Calculated properties

The N-S pair, with N interstitial and S substituting off-center for Al, in cubic aluminum (Fm-3m) (108-site supercell, pair separation 3.49 Å, 1 common host neighbor, N coordinated by 4 Al and S by 3 Al) was studied in PBEsol on rescaled r2SCAN geometries (remark: not checked against measurements; takes r2SCAN's k-mesh correction, which is too large for this functional; may include binding to the vacancy beside S), where its binding energy (positive if they attract) equals 0.108 eV.
Within r2SCAN+rVV10, Re single atom on pristine InSe monolayer, free-standing (remark: this method missed its lab check; a second code binds it more weakly) is found to have a binding energy (at its deepest site, against the free atom, positive if bound) of 3.73 eV.